DFT results

[r2SCAN+rVV10] (0001) surface of β-Si3N4 covered with NH2 (6.0 nm⁻²) and NH (6.0 nm⁻²), reaction Ga-N-H* + TiCl4 → Ga-N-TiCl3* + HCl (next cycle's ligand exchange; following N-H* + GaMe3 → N-GaMe2* + CH4 and then N-GaMe2* + NH3 → N-GaMe(NH2)* + CH4 and then N-GaMe(NH2)* + NH3 → N-Ga(NH2)2* + CH4; the grafted Ga is bonded to one N and one NH2 of the surface), in-plane supercell area of 1.50 nm² (remark: not checked against measurements): reactant adsorption energy (negative if bound) = -2.08 eV, net energy change from isolated reactants to isolated products = -0.14 eV, reaction energy from separated reactants to separated products at the most favorable site found = -0.75 eV, E(adsorbed products before desorption) − E(separated reactants) = -1.24 eV, ΔE for desorption of the volatile product = 1.10 eV
[r2SCAN+rVV10] clean (110) surface of GaAs, reaction TiCl4 → TiCl3* + Cl* (dissociative adsorption), A = 1.35 nm² per surface cell (remark: not checked against measurements): adsorption energy before reaction (negative if bound) = -0.94 eV, reaction energy from separated reactants to product = -1.05 eV
[rev-vdW-DF2//r2SCAN+rVV10] hydroxylated α-Al2O3(0001), with 15.3 bridging OH per nm², reaction O-H* + Ge2H6 → O-GeH3* + GeH4 (first ligand exchange; GeH3 = germyl), 1.37 nm² cell (remark: not checked against measurements): reactant adsorption energy (negative if bound) = -0.36 eV, net energy change from isolated reactants to isolated products = 0.24 eV, reaction energy from separated reactants to separated products at the most favorable site found = 0.00 eV, E(adsorbed products before desorption) − E(separated reactants) = -0.04 eV, ΔE for desorption of the volatile product = 0.28 eV
[RPBE//r2SCAN+rVV10] Ge(111) with one H on each top Ge atom, etch step I(g) → I (on the site's own Ge), with none of the surface's bonds parted (the first reaction of I• near the Ge-Ge back bond of (*Ge)3GeI), surface area of 1.25 nm² per cell (remark: not checked against measurements; without the halogen atom's spin-orbit coupling): adsorption energy before reaction (negative if bound) = -0.31 eV
[RPBE//r2SCAN+rVV10] otherwise H-covered Si(001)-(2×1) with SB steps (rebonded), reaction SiH3Cl(g) → SiH2Cl* + H* (dissociative adsorption) at the two atoms of the upper terrace's last dimer (bare Si and bare Si), A = 4.73 nm² per surface cell (remark: not checked against measurements): adsorption energy before reaction (negative if bound) = 0.20 eV, reaction energy from separated reactants to product = -1.74 eV
[HSE06-D3(BJ)//r2SCAN+rVV10] α-cristobalite SiO2(101) at a surface fluorine density of 4.9 nm⁻², ligand transfer F* + CH3COOH → CH3COO* + HF, which hands CH3COO to a top Si atom (originally bonded to 3 O and 1 F), surface area of 1.63 nm² per cell (remark: not checked against measurements): adsorption energy before reaction (negative if bound) = -0.48 eV, energy of reaction between the separated reactants and the separated products = 0.44 eV, energy of reaction from the isolated reactants to the adsorbed products, without desorption = -0.02 eV, desorption energy of the gaseous reaction product = 0.46 eV
[HSE06-D3(BJ)//r2SCAN+rVV10] hydroxylated bixbyite In2O3(111), with 3.4 bridging OH per nm², reaction O-H* + GaMe3 → O-GaMe2* + CH4 (first ligand exchange), 1.78 nm² cell (remark: not checked against measurements): adsorption energy before reaction (negative if bound) = -1.56 eV, E(separated products) − E(separated reactants) = -1.46 eV, reaction energy at the most stable site found, from separated reactants to separated products = -2.19 eV, energy of reaction from isolated reactants to adsorbed products, before any product desorbs = -1.71 eV, energy cost of desorbing the gaseous product from the surface = 0.25 eV
[HSE06-D3(BJ)//r2SCAN+rVV10] a-InGaZnO4 surface with an areal OH density of 6.9 × 10¹⁴ cm⁻², reaction OH* + H2O2 → OOH* + H2O (surface group's replacement), in-plane supercell area of 1.16 nm² (remark: not checked against measurements; one patch of a glass that a learned potential made): reactant adsorption energy (negative if bound) = -1.10 eV, net energy change from isolated reactants to isolated products = 0.03 eV, reaction energy from separated reactants to separated products at the most favorable site found = -0.10 eV, E(adsorbed products before desorption) − E(separated reactants) = -0.70 eV, ΔE for desorption of the volatile product = 0.74 eV
[r2SCAN+rVV10] hydroxylated hexagonal La2O3(0001), with 10.0 OH per nm², reaction O-Ti(NMe2)3* + H2O → O-Ti(NMe2)2(OH)* + HNMe2 (co-reactant's ligand exchange; following O-H* + Ti(NMe2)4 → O-Ti(NMe2)3* + HNMe2; the grafted Ti is bonded to one O and one OH of the surface), 1.20 nm² cell (remark: not checked against measurements): adsorption energy before reaction (negative if bound) = -0.74 eV, E(separated products) − E(separated reactants) = -0.61 eV, reaction energy at the most stable site found, from separated reactants to separated products = -0.73 eV, energy of reaction from isolated reactants to adsorbed products, before any product desorbs = -0.85 eV, energy cost of desorbing the gaseous product from the surface = 0.23 eV
[ωB97M-V//r2SCAN+rVV10] otherwise clean InP(110) surface, reaction H2(g) + CH3* → H* + CH4(g) (exchange with a surface group; the molecule's H atom bonds to the surface group's C atom, and the rest of the molecule stays on the surface) at a surface In atom, H* on an P next to the site, 1.47 nm² cell (remark: not checked against measurements): adsorption energy before reaction (negative if bound) = -0.13 eV, E(separated products) − E(separated reactants) = -0.07 eV, energy of reaction from isolated reactants to adsorbed products, before any product desorbs = -0.36 eV, energy cost of desorbing the gaseous product from the surface = 0.29 eV
[r2SCAN+rVV10] Ir(111) surface, no adsorbates or surface termination groups, reaction Ru(EtCp)2 → C14H17Ru* + H* (dissociative adsorption), A = 1.02 nm² per surface cell (remark: not checked against measurements): adsorption energy before reaction (negative if bound) = -1.38 eV
[RPBE//r2SCAN+rVV10] clean monoclinic HfO2(-111) surface, ligand transfer O* + COCl2 → O-COCl* + Cl*, which hands Cl to a top Hf atom (originally bonded to 6 O), surface area of 1.31 nm² per cell (remark: not checked against measurements): adsorption energy before reaction (negative if bound) = 0.19 eV, reaction energy relative to the separated reactants = -1.38 eV, best-site reaction energy, ΔEr, with the separated reactants as the zero of energy = -1.50 eV
[r2SCAN+rVV10] bare wurtzite ZnO(10-10), reaction SiH2Cl2 → SiH2Cl* + Cl* (dissociative adsorption), 1.34 nm² cell (remark: not checked against measurements; includes a rearrangement of the surface): reactant adsorption energy (negative if bound) = -2.72 eV
[HSE06-D3(BJ)//r2SCAN+rVV10] hydrogen-passivated Si0.5Ge0.5(100)-2×1 surface with a single H bonded to every dimer atom, etch step (*Ge)(*Si)(*SiH)GeH + HCl(g) → (*Si)(*SiH)GeHCl + *GeH (HCl breaking the Ge-Ge back bond), Ge centre, starting bond lengths Ge–H 1.54 Å, Ge–Si 2.40 Å, Ge–Si 2.46 Å, Ge–Ge 2.44 Å, 2.44 Å bond cleaved, surface area per cell 1.22 nm² (remark: not checked against measurements; one random arrangement of the alloy): reactant adsorption energy (negative if bound) = -0.25 eV, product energy relative to the separated reactants = 0.27 eV
[ωB97M-V//r2SCAN+rVV10] clean GaAs(110) surface, reaction Ga(CH3)3(g) → Ga(CH3)2* + CH3* (dissociative adsorption; Ga(CH3)2 goes to the Sb atom and CH3 to the Ga atom) at two bonded surface atoms (bare Ga and bare Sb), A = 1.35 nm² per surface cell (remark: not checked against measurements): adsorption energy before reaction (negative if bound) = -0.86 eV, reaction energy from separated reactants to product = -1.28 eV
[HSE06-D3(BJ)//r2SCAN+rVV10] amorphous Si2N2O with NH2, OH and NH surface densities of 1.7, 3.4 and 3.4 nm⁻², respectively, etch step (*NH)2(*O)Si(OH) + HF(g) → (*NH)2(*O)SiF + H2O(g) (HF replacing OH), 1.18 nm² slab cell, reaction at the Si with starting bonds of 1.62 and 1.66 Å to O and 1.70 and 1.73 Å to N, of which the 1.62 Å one is cleaved (remark: not checked against measurements; one patch of a glass that a learned potential made; one site of one small amorphous model; the surface is metastable, as it has a lower form): reactant adsorption energy (negative if bound) = -0.80 eV
[HSE06-D3(BJ)//r2SCAN+rVV10] clean InN(10-10) surface, reaction Zn(C2H5)2(g) → ZnC2H5* + C2H5* (dissociative adsorption; ZnC2H5 goes to the N atom and C2H5 to the In atom) at two bonded surface atoms (bare In and bare N), A = 1.61 nm² per surface cell (remark: not checked against measurements): adsorption energy before reaction (negative if bound) = -1.86 eV, reaction energy from separated reactants to product = -2.83 eV
[rev-vdW-DF2//r2SCAN+rVV10] bare anatase TiO2 (101) slab, reaction Ta(NMe2)5 → Ta(NMe2)4* + NMe2* (dissociative adsorption), A = 1.16 nm² per surface cell (remark: not checked against measurements): adsorption energy before reaction (negative if bound) = -1.05 eV, reaction energy from separated reactants to product = -1.30 eV, E(product, best site found) − E(separated reactants) = -2.02 eV
[rev-vdW-DF2//r2SCAN+rVV10] Cl-terminated Ge(001)-(2×1), reaction P(SiH3)3(g) + Cl* → P(SiH3)2* + SiH3Cl(g) (exchange with a surface group; the two bonds swap partners) at a surface Sn atom next to Ge, A = 2.56 nm² per surface cell (remark: not checked against measurements): adsorption energy before reaction (negative if bound) = -0.55 eV, E(separated products) − E(separated reactants) = -0.46 eV, energy of reaction from isolated reactants to adsorbed products, before any product desorbs = -0.47 eV, energy cost of desorbing the gaseous product from the surface = 0.01 eV
[HSE06-D3(BJ)//r2SCAN+rVV10] 5-coordinate surface site on α-AlF3(01-12), ligand transfer F* + SiHCl(CH3)2 → H* + SiFCl(CH3)2, which hands H to a top Al atom (originally bonded to 5 F), surface area of 1.92 nm² per cell (remark: not checked against measurements): adsorption energy before reaction (negative if bound) = -1.04 eV, energy of reaction between the separated reactants and the separated products = 0.83 eV, energy of reaction from the isolated reactants to the adsorbed products, without desorption = 1.03 eV
[rev-vdW-DF2//r2SCAN+rVV10] bare Ta(110), reaction Ni(CO)4 → Ni(CO)3* + CO* (dissociative adsorption), 1.23 nm² cell (remark: not checked against measurements): adsorption energy before reaction (negative if bound) = -6.36 eV, reaction energy from separated reactants to product = -5.99 eV, E(product, best site found) − E(separated reactants) = -7.24 eV
[r2SCAN+rVV10] otherwise H-covered GaN(0001), reaction SiH2Cl2(g) + NH2* → NH(SiH2Cl)* + HCl(g) (exchange with a surface group; the molecule's Si atom gives one of its own H atoms to the leaving group, and takes the surface's) at a surface Ga atom, H on three top atoms in four, a neighbouring Ga bears H, 1.05 nm² cell (remark: not checked against measurements; the surface rearranged as it relaxed): adsorption energy before reaction (negative if bound) = -0.67 eV
[ωB97M-V//r2SCAN+rVV10] adsorbate-free GaP(110), etch step *GaCl + HCl(g) → *GaCl-Cl + H (on 1 P), where Cl is shared with Ga (HCl splitting its H-Cl bond; once the site has reacted with 1 HCl), surface area of 1.25 nm² per cell (remark: not checked against measurements): adsorption energy before reaction (negative if bound) = -0.64 eV, reaction energy relative to the separated reactants = -0.55 eV
[r2SCAN+rVV10] H-terminated (110) face of diamond, reaction SiH3(g) + H* → SiH4(g) (abstraction by a radical) at a surface C atom, A = 1.07 nm² per surface cell (remark: not checked against measurements): adsorption energy before reaction (negative if bound) = -0.23 eV, E(separated products) − E(separated reactants) = 0.19 eV, energy of reaction from isolated reactants to adsorbed products, before any product desorbs = -0.06 eV, energy cost of desorbing the gaseous product from the surface = 0.25 eV